Calculated properties

[GAM] In2Ir5Sn5 (space group I4mm) (remark: doubtful: the average over energy may be far from the value at the Fermi level itself, and can even change the other way): density of states within about 0.4 eV of the Fermi level = 0.404 states/eV per atom
[WC] NiAs-type PtSn (space group P63/mmc): density of states within about 0.4 eV of the Fermi level = 0.378 states/eV per atom
[rMS-RPBEl] AuCuSi2Sr (space group I-4m2): density of states within about 0.4 eV of the Fermi level = 0.314 states/eV per atom
[mBEEF] MgSc3Au2 (space group Pmc21): density of states within about 0.4 eV of the Fermi level = 0.653 states/eV per atom
[DFT-r2SCAN] LaPd2Ge (space group Pnma), Cu substituting for Pd, 1 in 16: density of states within about 0.4 eV of the Fermi level = 0.397 states/eV per atom
[BLYP] C3Ga2Hf8N3 (space group P-3m1): density of states within about 0.4 eV of the Fermi level = 0.243 states/eV per atom
[BEEF-vdW] Cu2Ga4VZr (space group P4mm) (remark: doubtful: a missing or small moment may come from starting with too little spin, or none): density of states within about 0.4 eV of the Fermi level = 0.578 states/eV per atom
[DFT-r2SCAN] AlCa4Cu3 (space group Pmm2), lithium at the copper position (LiCu) (site 1 of 3), 1 of 12 replaced: density of states within about 0.4 eV of the Fermi level = 0.638 states/eV per atom
[BEEF-vdW] Ga2MnZn (space group P4/mmm), iron at the manganese position (FeMn), 1 of 8 replaced: density of states within about 0.4 eV of the Fermi level = 0.366 states/eV per atom, spin polarisation near the Fermi level = 10.53 %, net spin moment of the cell = 0.449 μB, largest spin moment on one atom = 2.995 μB
[r2SCAN+SOC] CaAu2Si2 (space group I4/mmm), neutral Ca vacancy, 25-atom cell: density of states within about 0.4 eV of the Fermi level = 0.339 states/eV per atom
[DFT-r2SCAN] Ag2La5Zn (space group I4/mcm): density of states within about 0.4 eV of the Fermi level = 1.092 states/eV per atom
[DFT (LDA)] InLaMgZn2 (space group I-4m2): density of states within about 0.4 eV of the Fermi level = 0.545 states/eV per atom